Simulation summary

When one impact of a neutral 25 eV Ar atom on initially adsorbate-free p(2×2) asymmetric-dimer Si(100) slab with Cl added at an areal density of 10.2 nm⁻² (incident along the normal, on a line that passes 1.55 Å from Cl 0.7 Å below the top and 1.81 Å from Cl 1.9 Å below the top, slab at 0 K) is calculated with RPBE on r²SCAN geometries (remark: not checked against measurements; one trajectory, not a mean), the E(relaxed slab) + E(departed species at rest) − E(initial slab) − E(free projectile) is 2.31 eV.